amorphous InGaZnO4 of low density (4.75 g/cm³), O atom (bonded to 1 In, 1 Ga and 1 Zn; 3.45 Å from the defect) at an O vacancy (charge 0; the missing O was bonded to 1 In, 1 Ga and 2 Zn; nearest metals Zn at 2.1 Å, Ga at 2.2 Å, In at 2.3 Å, Zn at 2.4 Å and Zn at 3.0 Å) | HSE06 on r2SCAN geometries (remark: such values missed their lab check; a learned potential made the glass) | quadrupole coupling C_Q of ¹⁷O: 2.97 MHz